Simulation summary

## amorphous SiO2 (1.4 free OH per nm²), ligand transfer O* + GeF4 → O-GeF3* + F*, which hands F to a top Si atom (originally bonded to 4 O), lateral cell area of 1.45 nm²
r2SCAN+rVV10 results
remark: not checked against measurements; one patch of a glass that a learned potential made; the site is in a strained three-membered ring; the surface is metastable, as it has a lower form
adsorption energy before reaction (negative if bound): -0.68 eV
reaction energy (from the separated reactants to the product): -2.14 eV